[r²SCAN+rVV10] amorphous Si3N4 with 4.3 NH2 and 4.3 NH per nm², etch step (*N)2SiF2 + HF(g) → (*N)SiF3 + *NH (HF breaking the Si-N back bond; once the site has reacted with 1 HF), at the Si that starts bonded to F at 1.59, F at 1.60, N at 1.72 and N at 1.73 Å, whose 1.72 Å bond breaks, 1.16 nm² cell (remark: its edge-sharing tetrahedra may be unusually reactive; one patch of a glass that a learned potential made; one site of one small amorphous model; the surface is metastable, as it has a lower form): d(Si–F) of the new bond in the product = 1.64 Å, d(N–H) of the new bond in the product = 1.01 Å
[r²SCAN+rVV10] Si(100)-(2×1), with one F on each dimer atom, etch step (*Ge)(*Si)(*SiF)SiF + F(g) → (*Si)(*SiF)SiF2 + *Ge• (F• breaking the Si-Ge back bond, from the Si side; Ge in place of one of the site's Si neighbours), 1.18 nm² cell (remark: its electronic state is in doubt): bond length of the newly formed Si–F bond in the product state = 1.59 Å